Calculated properties

Compound; System; Method; Remark; a_iso(²⁷Al) [MHz]; Axial part b of the aluminum-27 hyperfine interaction (A∥ = A_iso + 2b) [MHz]
aluminum nitride (AlN); Ru-on-Al substitution (Ru_Al), charge -1, spin 1, about C3v symmetry, nucleus: Al with 4 N at 1.82 to 1.90 Å, 3.15 Å from the atom with the most spin, mean of 6 alike; DFT-HSE06; "the ground state is unsure; the isotropic part lacks core polarization"; 5.71; -0.60